InB<sub>5</sub>N<sub>4</sub>As<sub>2</sub> (space group Cm, #8), neutral B vacancy (site 2 of 5), 36-atom cell, from the pure elements by r2SCAN meta-GGA -> formation energy -1.19 eV
BiInCuCo(110) surface (space group Pmc2<sub>1</sub>, #26), 6.4 Å film by GGA-PBEsol -> density of states within about 0.2 eV of the Fermi level 0.819 states/eV per atom, spin polarisation near the Fermi level -45.99 %, largest spin moment on one atom 1.162 μB
Ca<sub>3</sub>SbBr<sub>3</sub> (space group Pm-3m, #221), neutral Br-on-Sb antisite, 28-atom cell by r2SCAN+D4 -> theoretical widest gap near the Fermi level 2.225 eV, theoretical gap between filled and empty levels 0.000 eV
BeGeSb<sub>2</sub> (space group I-42d, #122) by PET-OMat-S (machine-learned potential) -> bulk modulus 52 GPa
NbTiCN (space group P-6m2, #187), neutral N-on-C antisite (next to 4 Nb and 1 Ti), 36-atom cell, from the pure elements by r2SCAN meta-GGA -> formation energy -1.33 eV
HfScN<sub>2</sub> (space group P6<sub>3</sub>/mmc, #194), O on the N site, 1 in 16 by GGA-PBEsol -> density of states within about 0.4 eV of the Fermi level 0.280 states/eV per atom
Zr<sub>3</sub>Fe<sub>2</sub>Si<sub>4</sub> (space group C2/m, #12) by SOGGA -> density of states within about 0.4 eV of the Fermi level 0.566 states/eV per atom
KGeTe<sub>3</sub> (space group P-1, #2), Rb on the K site, 1 in 6 by TM -> theoretical widest gap near the Fermi level 0.861 eV, theoretical gap between filled and empty levels 0.861 eV
AuNb<sub>8</sub>(101) surface (space group I4/mmm, #139), 9.5 Å film by r2SCAN meta-GGA -> density of states within about 0.2 eV of the Fermi level 1.064 states/eV per atom
Y2PdGe2 (space group P4/mbm), (100) surface, 6.8 Å film by optB88-vdW (remark: doubtful) -> density of states within about 0.2 eV of the Fermi level 0.586 states/eV per atom
TaZn2Ga4 (space group I4/mmm), Pb substituting for Ga, 1 in 16 by GGA-PBEsol -> density of states within about 0.4 eV of the Fermi level 0.387 states/eV per atom
SnCa<sub>3</sub>Se<sub>4</sub>(110) surface (space group P4/mmm, #123), 8.8 Å film by HSE06 hybrid DFT -> mean distance to the nearest neighbour 2.926 Å, distance between the film's outermost nuclei 6.024 Å, shortest distance between two atoms 2.874 Å
Cd<sub>3</sub>MgS<sub>2</sub>Te<sub>2</sub> (space group Cm, #8) by GGA-PBEsol -> electron effective mass 0.11 electron masses
dicobalt germanide(001) surface (space group P4/nmm, #129), 5.8 Å film by GGA-PBEsol -> work function 4.62 eV
Zn<sub>4</sub>Mg<sub>2</sub>S<sub>5</sub>Te (space group P3, #143) by r2SCAN meta-GGA -> lattice constant a 6.881 Å, lattice constant c 6.426 Å
CuAg<sub>5</sub>(010) surface (space group Cm, #8), 8.5 Å film by N12 -> density of states within about 0.2 eV of the Fermi level 0.279 states/eV per atom